Task: estimate the r2SCAN+rVV10 result for tetragonal ScTe₄ (space group P4/mcc).
Answer: shear elastic modulus 21 GPa and E-modulus 51 GPa

Task: estimate the r2SCAN+rVV10 result for orthorhombic NiSi(001)/tetragonal MgAs₄(100) (remark: this method failed a lab check: work of separation).
Answer: ideal work of separation (W_sep) 1.24 J m-2

Q: What does r2SCAN+rVV10 give for rhombohedral FeBO₃(101̄1)/tetragonal SnO₂(100)?
A: The ideal work of separation (W_sep) is 0.936 J m-2, the shortest film–substrate distance is 1.86 Å and the interfacial dipole shift is -0.866 eV.

Q: What does r2SCAN+rVV10 give for P-3m1 Sc2C(0001) on Fm-3m Rh(111)?
A: The ideal work of separation (W_sep) is 4.82 J m-2, the shortest film–substrate distance is 2.51 Å and the work function of the film minus that of the substrate is -0.809 eV.

Q: What does r2SCAN+rVV10 with HSE06 band edges give for I4/mcm W2B(101) on R3m GeTe(11-20) (remark: this method failed a lab check: a barrier's change between two metals on one substrate)?
A: The electron injection barrier is 0.529 eV.

Task: estimate the r2SCAN+rVV10 with HSE06 band edges result for monoclinic HfS₃(001) covered by trigonal La₂O₂Se(0001).
Answer: VBO (film − the substrate) 1.68 eV and CBO (film − the substrate) 3.00 eV

Task: estimate the r2SCAN+rVV10 with HSE06 band edges result for Pm-3m KZnF3(110) on I-42d CuInSe2(110).
Answer: VBO (film − the substrate) -3.87 eV and CBO (film − the substrate) 1.77 eV

Q: What does r2SCAN+rVV10 give for orthorhombic YSi(010)/TiSi₂(010) (Fddd), coincidence cell 3?
A: The ideal work of separation (W_sep) is 2.11 J m-2, the shortest film–substrate distance is 2.34 Å and the work function of the film minus that of the substrate is -1.91 eV.

Task: estimate the r2SCAN+rVV10 result for Fm-3m VN(100) on Fm-3m CaS(100).
Answer: shortest film–substrate distance 2.83 Å and interfacial dipole shift 0.827 eV

Task: estimate the r2SCAN+rVV10 result for orthorhombic Pd₇Se₄(100)/AlB2-type YSi₂(101̄1).
Answer: ideal work of separation (W_sep) 2.63 J m-2, shortest film–substrate distance 2.31 Å and work function of the film minus that of the substrate 0.765 eV

Q: What does r2SCAN+rVV10 with HSE06 band edges give for ferroelectric orthorhombic HfO₂(110) covered by monoclinic As₂Se₃(010)?
A: The VBO (film − the substrate) is 1.20 eV and the CBO (film − the substrate) is -2.87 eV.

Task: estimate the r2SCAN+rVV10 result for tetragonal SnO₂(101)/rhombohedral CaPtF₆(112̄0).
Answer: ideal work of separation (W_sep) 0.978 J m-2, shortest film–substrate distance 2.10 Å and interfacial dipole shift -0.307 eV

Q: What does r2SCAN+rVV10 give for Cmcm YGe(001) on P-3m1 CaCd2Sb2(0001) (remark: this method failed a lab check: work of separation)?
A: The ideal work of separation (W_sep) is 1.27 J m-2.

Task: estimate the r2SCAN+rVV10 result for tetragonal SnO₂(100)/cubic Cu₃NbSe₄(110).
Answer: shortest film–substrate distance 1.91 Å

Task: estimate the r2SCAN+rVV10 with HSE06 band edges result for cubic Ge(111) covered by orthorhombic Ca₃GeO(110), coincidence cell 3.
Answer: VBO (film − the substrate) -0.0176 eV and CBO (film − the substrate) -0.0789 eV

Task: estimate the r2SCAN+rVV10 with HSE06 band edges result for Fm-3m PbF2(110) on P21/c As2Se3(010).
Answer: VBO (film − the substrate) -1.62 eV and CBO (film − the substrate) 1.85 eV